DFT results

Task: estimate the rev-vdW-DF2 result for the reaction MoO2Br2* → MoO2Br* + Br* on Mo(321) precovered with 10.8 O per nm² (1.11 nm² cell) (remark: this method missed its lab check on clean surfaces' barriers; the layer rearranges into a higher form than its reference, and a lower one may exist).
Answer: activation barrier from the adsorbed reactant 0.55 eV and energy of the transition state relative to the gas-phase reactant -2.86 eV

Q: What does optB88-vdW//rev-vdW-DF2 give for SiHBr(ads) → SiBr(ads) + H(ads) on tetragonal MoSi₂(110) (Mo/Si termination) (remark: the same calculation in rev-vdW-DF2 missed its lab check; only an estimate, as no saddle converged)?
A: The activation barrier from the adsorbed reactant is 0.39 eV.